Simulation summary

Formula; System; Theory; Remark; Length of the breaking N-N bond at the TS [Å]; abs(ν_imag) at the TS, rigid slab [cm^-1]; net charge on the adsorbate at the saddle point (Bader partitioning) [e]; ZPE correction to the forward barrier [eV]
N-N bond scission in adsorbed N₂ to give 2 N* on Mo(110) precovered by 16.9 Si nm⁻²; cell cross-section 1.12 nm^2; rev-vdW-DF2; "the barrier may be too high, as the path starts above the reactants' lowest state; a lower path, on which other bonds change too, may exist"; 1.98; 462; -3.22; 0.00
the reaction NHN* → NH* + N* on Cu(111); -; rev-vdW-DF2; -; 1.91; 435; -1.23; -0.04
splitting of an adsorbed N₂ molecule into 2 N adatoms on Rh(111); -; rev-vdW-DF2; -; 1.67; 620; -1.01; -0.09
reaction N2* → 2 N* on Si-terminated MnP-type RhSi(011) (axes b < a < c); -; rev-vdW-DF2; a much lower path may exist; 2.10; 354; -2.30; -0.02